DFT results

RuO4/Ru(10-15) was studied in rev-vdW-DF2 (remark: this method missed its lab check on binding energies), where its ΔG of adsorption at 200 °C and a pressure of 10 Pa, harmonic adsorbate model equals -5.25 eV, its ΔG of adsorption at 300 °C and a pressure of 10 Pa, harmonic adsorbate model equals -4.98 eV and its ΔG of adsorption at 400 °C and a pressure of 10 Pa, harmonic adsorbate model equals -4.71 eV.
Within RPBE//rev-vdW-DF2, IrCl3 adsorbed at the (011) face of IrSi with Si termination (axis convention b < a < c) (remark: the same calculation in rev-vdW-DF2 missed its lab check on binding energies; a bond is so stretched that an adsorbate may be little more than its pieces; some starts fell apart, so it may be short-lived) is found to have a ΔG of adsorption at 200 °C and a pressure of 10 Pa, harmonic adsorbate model of -1.92 eV, a ΔG of adsorption at 300 °C and a pressure of 10 Pa, harmonic adsorbate model of -1.64 eV and a ΔG of adsorption at 400 °C and a pressure of 10 Pa, harmonic adsorbate model of -1.36 eV.
Within optB88-vdW//rev-vdW-DF2, AlClI2 adsorbed on the Al-terminated Al3Ti(110) surface (remark: the same calculation in rev-vdW-DF2 missed its lab check on binding energies; some starts fell apart, so it may be short-lived) is found to have a ΔG of adsorption at 200 °C and a pressure of 10 Pa, harmonic adsorbate model of -0.92 eV, a ΔG of adsorption at 300 °C and a pressure of 10 Pa, harmonic adsorbate model of -0.65 eV and a ΔG of adsorption at 400 °C and a pressure of 10 Pa, harmonic adsorbate model of -0.38 eV.
SiClF3 adsorbed on the Si-terminated CoSi2(111) surface was studied in optB88-vdW//rev-vdW-DF2 (remark: the same calculation in rev-vdW-DF2 missed its lab check on binding energies), where its ΔG of adsorption at 200 °C and a pressure of 10 Pa, harmonic adsorbate model equals 0.82 eV, its ΔG of adsorption at 300 °C and a pressure of 10 Pa, harmonic adsorbate model equals 1.04 eV and its ΔG of adsorption at 400 °C and a pressure of 10 Pa, harmonic adsorbate model equals 1.27 eV.